Computed values

## Nb2Mo3O13Cl2 (Pm)
r2SCAN+rVV10 results
V/N: 15.3 Å3/atom

## Ba2 Br1 Sb1 (R-3m)
r2SCAN+rVV10 results
V/N: 41.5 Å3/atom

## B4 Ba1 Ir4 (P4_2/n)
PBE results
V/N: 13.6 Å3/atom

## NaW4P5 (P63/mmc), no spin
PBE results
V/N: 15.9 Å3/atom